Calculated properties

## SiHI2(ads) on Si-terminated t-MoSi2(112) (F precoverage = 14.5 nm⁻²), 1.24 nm² cell
rev-vdW-DF2 results
remark: the surface itself rearranges; the layer rearranges into a higher form than its reference, and a lower one may exist; an adsorbed state may be short-lived; the layer has a lower arrangement that the search missed; may include a further rebuilding of the surface
sum of net atomic Bader charges over the adsorbate: 0.23 e
work function change upon adsorption, ΔΦ: -0.76 eV
harmonic ν_max of the adsorbate: 2217 cm^-1

## aqueous cleavage of the Si-N bond of Si(OPO(OH)2)(OH)2-NHSiH3 (a cluster model of nitride in phosphoric acid) by water (helped by NH3), 3 further explicit waters, etchant at 1 mol/L, associative path
r2SCAN-D4/SMD//B3LYP-D4 results
remark: this method missed its lab check; the change with temperature is unreliable; ωB97M-V's Si-N barriers are far below those from measured etch rates
log10 of the per-bond transition state theory rate in s⁻¹ at 80 °C in 1 M etchant: 4.8

## polar orthorhombic (Pca21) Hf0.5Zr0.5O2 with Y on 6.25% of the cation sites and W on 3.12% of the cation sites, stress-free, one quasi-random Zr15Hf14Y2WO64 cell, single domain, axis 1 the long one and 3 along the polarization as counted from fluorite
GGA-PBEsol results
remark: not checked against measurements
stress-form piezoelectric constant (e33): -1.48 C m⁻²
stress-form piezoelectric constant (e31): -1.72 C m⁻²
stress-form piezoelectric constant (e32): -1.61 C m⁻²
stress-form piezoelectric constant (e15): -0.25 C m⁻²
stress-form piezoelectric constant (e24): 0.72 C m⁻²

## amorphous multicomponent oxide with In, Ga and Zn cations in a mole ratio of 2:3:1, O atom (bonded to 2 In and 1 Ga; to 3 In and 1 Ga without the defect; 3.40 Å from the defect) at interstitial H (charge +1; as a hydroxyl; nearest metals Ga at 2.4 Å, In at 2.5 Å, Ga at 2.5 Å, Ga at 2.8 Å and Ga at 3.0 Å)
HSE06 on r2SCAN geometries results
remark: such values missed their lab check; a learned potential made the glass; includes a lasting rearrangement of the glass
C_Q (e²qQ/h) of ¹⁷O: -3.72 MHz

## zincblende InP, substitutional As on the In site (As_{In}), charge +1, spin 1/2, about Td symmetry, nucleus: P with 1 As at 2.47 Å and 3 In at 2.60 Å, with the most spin, mean of 4 alike
r2SCAN on HSE06 geometries results
remark: the isotropic part lacks core polarization
³¹P Fermi contact hyperfine constant: 245 MHz
³¹P dipolar HFC A_dip (A∥ = A_iso + 2A_dip): 53.8 MHz

## hexagonal SiC (space group P6_3mc, #186), As dopant on the Si sublattice at the C core of the 90° Shockley partial on the basal plane, 4H polytype, Burgers vector 1/3⟨1-100⟩, line along ⟨11-20⟩, glide plane (0001), core structure: glide set, with the single-period reconstruction, one defect per 12.3 Å of line
dielectric-dependent r2SCAN hybrid on r2SCAN geometries results
remark: the same calculation in r2SCAN missed its lab check in Si; the clean core has a lower form, which was corrected for
binding energy to the dislocation in charge state +1 (positive = attractive): 0.25 eV

## gas-phase dissociation BPhCl2⁻ → BCl2 + Ph⁻
ωB97M-V//ωB97X-D3(BJ) results
remark: not checked against measurements
dissociation energy (T = 0 K): 4.77 eV

## wurtzite ZnO, substitutional S on the O site (S_{O}), charge +1, spin 1/2, about C1 symmetry, nucleus: Zn with 3 O at 1.93 to 1.94 Å and 1 S at 2.28 Å, 2.28 Å from the atom with the most spin, the lower in isotropic coupling's size of 2 such
r2SCAN on HSE06 geometries results
remark: this charge is never the stable one; not fully relaxed; probably depends on the cell's size; sensitive to the k-mesh
eQV_zz/h (⁶⁷Zn): 18.4 MHz
integrated spin magnetization in the atom's Voronoi volume: 0.015 electrons